{"compound": "silicon-I", "system": "interstitial osmium, charge +1, spin 1/2, about D2d symmetry, nucleus: Si with 4 Si at 2.36 to 2.40 Å and 1 Os at 2.71 Å, 2.71 Å from the atom with the most spin, mean of 4 alike", "method": "r2SCAN on HSE06 geometries", "remark": "sensitive to the k-mesh; the isotropic part lacks core polarization", "isotropic ²⁹Si hyperfine coupling a [MHz]": 4.65, "axial ²⁹Si hyperfine coupling b (A∥ = a + 2b) [MHz]": 0.48}
{"compound": "4H-silicon carbide", "system": "oxygen-on-carbon substitution, 4H polytype, charge +1, spin 1/2, on the hexagonal site of C, about Cs symmetry, nucleus: Si with 4 C at 1.87 to 1.89 Å, 2.89 Å from the atom with the most spin, mean of 2 alike", "method": "r2SCAN on HSE06 geometries", "remark": "the isotropic part lacks core polarization", "isotropic ²⁹Si hyperfine coupling a [MHz]": -40.5, "axial ²⁹Si hyperfine coupling b (A∥ = a + 2b) [MHz]": -2.21}